orthorhombic YInSn [Cmcm, No. 63]; DFT (r2SCAN); number of 4d electrons per yttrium atom in filled states: 2.2; normalized first moment of the occupied Y 4d projected density of states about E_F: -2.01 eV; number of 5s electrons per indium atom in filled states: 1.2; normalized first moment of the occupied In 5s projected density of states about E_F: -5.16 eV; number of 5p electrons per indium atom in filled states: 2.0; normalized first moment of the occupied In 5p projected density of states about E_F: -2.70 eV
monoclinic C14H12CoN4O2 [C2/c, No. 15]; r2SCAN+rVV10; average Co Bader charge: 1.33 e; average C Bader charge: 0.44 e; average O Bader charge: -1.27 e; average N Bader charge: -1.45 e; average H Bader charge: 0.07 e
triclinic Co4Si [P-1, No. 2]; hybrid DFT (HSE06); calculated bandgap: 0.00 eV
Sm2Mo2C3 [C2/m]; DFT (r2SCAN); Sm 5d partial density of states at the Fermi level per eV per Sm atom: 0.53; Mo 4d partial density of states at the Fermi level per eV per Mo atom: 0.74; C 2p partial density of states at the Fermi level per eV per C atom: 0.13
tetragonal ordered Hg0.5Zn0.5Se [P-4m2, No. 115]; r2SCAN+rVV10; E_form: -0.51 eV per atom
tetragonal Hf3Pt4Bi2Sb2 [I-42m, No. 121]; DFT (r2SCAN); average Bader volume of Hf: 14.6 Å^3; average Bader volume of Pt: 26.7 Å^3; average Bader volume of Bi: 29.8 Å^3; average Bader volume of Sb: 25.1 Å^3
triclinic Ca6Co3RhO12 [P-1, No. 2]; r2SCAN+U; electron effective mass: 4.70 m_e
rhombohedral LaNiCu2 [R3m, No. 160]; DFT (r2SCAN); number of 3d electrons per copper atom in filled states: 9.7; normalized first moment of the occupied Cu 3d projected density of states about E_F: -3.21 eV
tetragonal SrSe2 [I4/mcm, No. 140]; r2SCAN+rVV10; average Sr Bader charge: 1.50 e; average Se Bader charge: -0.75 e
orthorhombic Ga3Al11 [Immm, No. 71]; DFT (r2SCAN); 450 nm reflectance: 88 %; 550 nm reflectance: 86 %; 633 nm reflectance: 85 %; 650 nm reflectance: 84 %
triclinic C7H6O4 [P-1, No. 2]; hybrid DFT (HSE06); calculated minimum direct band gap: 3.36 eV; bandgap calculated with spin–orbit coupling (SOC): 3.36 eV
triclinic C11H12N4O8Zn2 [P-1, No. 2]; r2SCAN+rVV10; number of 3d electrons per zinc atom in filled states: 9.9; Zn 3d-band center vs. VBM (occupied states): -4.78 eV; number of 2p electrons per carbon atom in filled states: 2.4; C 2p-band center vs. VBM (occupied states): -5.76 eV; number of 2p electrons per oxygen atom in filled states: 4.8; O 2p-band center vs. VBM (occupied states): -3.94 eV
rhombohedral Nb2V3Ga [R-3m, No. 166]; DFT (r2SCAN); principal component of the electric field gradient at the niobium site: -2.17 ×10²¹ V/m²; η of the EFG at Nb: 0.00; abs(C_Q) for Nb: 16.8 MHz; highest ν_NQR(Nb): 2.80 MHz; principal component of the electric field gradient at the vanadium site: 3.16 ×10²¹ V/m²; η of the EFG at V: 0.12
orthorhombic Ca4Au10In3 [Cmce, No. 64]; DFT (r2SCAN); density of electronic states at ε_F: 0.29 per eV per atom
orthorhombic Sr2TiMoO6 [Pmmm, No. 47]; r2SCAN+U; unscreened plasma frequency: 2.17 eV; rms band velocity at the Fermi level: 5.87 ×10⁵ m/s; product of resistivity and mean free path: 61.3 ×10⁻¹⁶ Ω m²; minimum plasma frequency: 0.09 eV; maximum plasma frequency: 3.75 eV; product of resistivity and electron mean free path along the most favourable axis: 20.6 ×10⁻¹⁶ Ω m²
rhombohedral Y4Ru2Ag [R-3m, No. 166]; DFT (r2SCAN); number of 4d electrons per yttrium atom in filled states: 2.0; normalized first moment of the occupied Y 4d projected density of states about E_F: -1.74 eV; number of 4d electrons per ruthenium atom in filled states: 7.6; normalized first moment of the occupied Ru 4d projected density of states about E_F: -1.65 eV; number of 4d electrons per silver atom in filled states: 9.7; normalized first moment of the occupied Ag 4d projected density of states about E_F: -5.51 eV
monoclinic PtGeO4 [P2/m, No. 10]; r2SCAN shifted to the HSE06 gap; refractive index in the long-wavelength limit: 2.50; high-frequency relative permittivity: 6.27; refractive index at 589 nm: 2.41; long-wavelength refractive-index anisotropy: 0.177; optical anisotropy Δn (589 nm): 0.205; photon energy at which the direct absorption coefficient reaches 1 μm⁻¹: 1.41 eV
Ba5AcS6 [C2/m]; r2SCAN+rVV10; Ba 5d partial density of states at the Fermi level per eV per Ba atom: 0.39; Ac 6d partial density of states at the Fermi level per eV per Ac atom: 0.45; Ac 5f partial density of states at the Fermi level per eV per Ac atom: 0.034; S 3p partial density of states at the Fermi level per eV per S atom: 0.021
BiAmV2O8 [I-4m2]; r2SCAN shifted to the HSE06 gap; photon energy at which the direct absorption coefficient reaches 1 μm⁻¹: 3.36 eV; calculated energy difference ΔE (absorption onset minus band gap): 0.11 eV; photon energy at which the direct absorption coefficient reaches 10 μm⁻¹: 4.96 eV; α at 589 nm (direct transitions only): 0.00 per μm; ideal solar cell efficiency for a 0.5 μm thick absorber with direct absorption only: 1.0 %
tetragonal Co2Ni9Pd [P4/mmm, No. 123]; DFT (r2SCAN); Co–Ni nearest-neighbor distance: 2.43 angstrom; closest Ni–Ni contact distance: 2.44 angstrom; Ni–Pd nearest-neighbor distance: 2.52 angstrom
V2IrGa [Immm]; DFT (r2SCAN); CIE L*: 79; CIELAB a* (+ red, − green): 1; b* coordinate in CIELAB colour space: 1; CIE 1976 a,b chroma: 1
orthorhombic La2CuGa3 [Pmm2, No. 25]; DFT (r2SCAN); wavelength at the reflectance minimum: 560 nm; reflectance at the dip minimum: 41 %
rhombohedral Ba4ZrO6 [R-3c, No. 167]; r2SCAN + spin-orbit coupling; r²SCAN energy gap with spin-orbit interaction: 3.59 eV
Cs3Au3Bi2 [R-3m]; r2SCAN+rVV10 shifted to the HSE06 gap; calculated energy difference ΔE (absorption onset minus band gap): 0.24 eV; photon energy at which the direct absorption coefficient reaches 10 μm⁻¹: 2.00 eV; α at 589 nm (direct transitions only): 16 per μm; ideal solar cell efficiency for a 0.5 μm thick absorber with direct absorption only: 22.7 %